DFT results

r²SCAN gives the N interstitial at the (113) twin boundary of C54-type TiSi2 (most stable interstitial site, one solute atom per 0.72 nm², with a the shortest axis and c the longest) (remark: not checked against measurements) a segregation energy, E_seg, with the solute at an interstitial site in bulk TiSi2 as reference (negative for attraction) of -1.83 eV.
r²SCAN gives interstitial F at the coincidence interface of C54 TiSi2(001) with Ru(0001) (most stable interstitial site, one solute atom per 0.79 nm², matched at 1:3 surface cells, rotated by 29.9°, Ru strained by 2% and 1.4%, with a the shortest axis and c the longest) (remark: not checked against measurements; an idealized interface, with no sites tried inside the Ru) a segregation energy, E_seg, with the solute at an interstitial site in bulk TiSi2 as reference (negative for attraction) of -0.45 eV.